Crystal, Space group, System, Method, Result
InTi2N, P6_3/mmc, "point defect Sc_{In}, 1 out of 8", r2SCAN+SOC, electronic DOS in a window of about ±0.4 eV centered on the Fermi energy 0.551 states/eV per atom
Pt8Te3Se5, Cm, -, rev-vdW-DF2, electronic DOS in a window of about ±0.4 eV centered on the Fermi energy 0.490 states/eV per atom; excess enthalpy over a mechanical mixture of R-3m PtTe and R-3m PtSe -0.996 meV/atom
Co4Hf3Si4, Immm, "point defect Co_{Si}^{×} (6-fold site), 33-site supercell", optPBE-vdW, electronic DOS in a window of about ±0.4 eV centered on the Fermi energy 0.752 states/eV per atom
PdRhLa4, P4/mcc, "point defect V_{Pd}^{×}, 24-site supercell", r2SCAN meta-GGA, electronic DOS in a window of about ±0.4 eV centered on the Fermi energy 1.175 states/eV per atom
In5Ti2, P4/mbm, "point defect Mn_{Ti}, 1 out of 8", DFT (PBEsol), electronic DOS in a window of about ±0.4 eV centered on the Fermi energy 0.673 states/eV per atom; DOS spin polarization near EF 2.65 %; net magnetic moment of the simulation cell (spin only) 2.08 μB; largest single-site spin moment (m_max) 3.416 μB
CuSrAs, P-6m2, -, DFT (PBEsol), electronic DOS in a window of about ±0.4 eV centered on the Fermi energy 0.249 states/eV per atom; polycrystalline shear modulus in the Voigt-Reuss-Hill approximation 42.26 GPa; isotropic Young's modulus in the Voigt–Reuss–Hill (VRH) scheme 104.3 GPa; elastic stiffness constant C11 148.5 GPa; elastic stiffness constant C12 48.24 GPa; elastic stiffness constant C13 27.10 GPa
Al3AgNi2, P3m1, "point defect Co_{Ni} (6-fold site), 1 out of 8", DFT (PBEsol), electronic DOS in a window of about ±0.4 eV centered on the Fermi energy 0.535 states/eV per atom
CaLa2Bi9, P4/mmm, -, HSE06 hybrid DFT, electronic DOS in a window of about ±0.4 eV centered on the Fermi energy 0.476 states/eV per atom
AlZn2Rh3, Cmmm, "point defect V_{Zn}^{×} (site 3 of 3), 36-site supercell", r2SCAN+SOC, electronic DOS in a window of about ±0.4 eV centered on the Fermi energy 0.505 states/eV per atom
Ga2Cu2LaMg, C2/m, "point defect La_{Cu}^{×}, 24-site supercell", r2SCAN meta-GGA, electronic DOS in a window of about ±0.4 eV centered on the Fermi energy 0.457 states/eV per atom
LuPt2Si2, P4/nmm, "Hf substituting for Lu, 1 in 8", DFT (PBEsol), electronic DOS in a window of about ±0.4 eV centered on the Fermi energy 0.440 states/eV per atom
W3Ta2, R-3m, "point defect V_{W}^{×} (next to 6 Ta and 2 W), 35-site supercell", r2SCAN+SOC, electronic DOS in a window of about ±0.4 eV centered on the Fermi energy 0.526 states/eV per atom